DFT results

the titanium platinum nickel silicide TiPt2NiSi4 (Pm) ((010)-plane biaxial strain: +0.8%) was studied in GGA-PBE, where its lattice parameter a equals 5.571 Å, its unit cell dimension b equals 3.467 Å, its cell parameter along the c axis equals 6.186 Å, its volumetric mass density equals 8.464 g cm⁻³, its average distance from each atom to its closest neighbor equals 2.426 Å and its distance from nickel to the closest atom in its first coordination shell equals 2.369 Å.